Simulation summary

Within HSE06 (partly with r2SCAN force constants) + T-matrix and Boltzmann transport, a Co atom occupying a Ga lattice site in wurtzite GaN (charge -1, 3 unpaired electrons, no free-carrier scattering, 1e20 defects/cm³, averaged over directions) (remark: the same calculation in r2SCAN missed its lab check on dopants that give free carriers; the defect's scattering is probably a little low; leaves out scattering by the defect's spin or reorientation) is found to have a κL at 200 K of 317 W/(m K), a κL at 400 K of 144 W/(m K) and a κL at 600 K of 93.7 W/(m K).
Within r2SCAN+rVV10, AlN (wurtzite), Mg content 8.33% and Zr content 8.33% of cation sites (stress-free, one quasi-random Al40Mg4Zr4N48 cell) is found to have an average Z*_Born(N) for directions perpendicular to c of -2.61 e and a mean transverse (Born) effective charge Z*T of N for displacement and polarization along c of -2.80 e.
Within r2SCAN ΔSCF, an In atom (neighbours O at 2.07, 2.22, 2.27, 2.27 and 2.37 Å; H at 1.73 Å; nearest metal Zn at 2.90 Å; 1.73 Å from the defect) at an O vacancy holding one H (charge -1; as H on metal; the missing O was bonded to 3 In and 1 Zn; nearest metals In at 1.7 Å, Zn at 2.0 Å, Zn at 2.2 Å, Zn at 2.7 Å and Zn at 3.0 Å) in amorphous In-Zn mixed oxide with a molar In-to-Zn ratio of 1:3 (remark: not checked against measurements; a learned potential made the glass; it may ionize in a larger cell; metals trap two of the electrons, and in HSE06 such forms are almost never as stable as charge +1; without the cell's charged background, about 0.2 eV higher per unit of positive charge) is found to have a core-electron binding energy shift ΔCEBE of In 3d from the In mean in the defect-free film of -0.19 eV.
acetylacetone (enol) adsorbed on Si(111), with one CH3 on each top Si atom (coverage 0.87 per nm², intact) was studied in r2SCAN+rVV10 (remark: not checked against measurements), where its adsorbate binding energy Eb (more negative = stronger binding) equals -0.42 eV.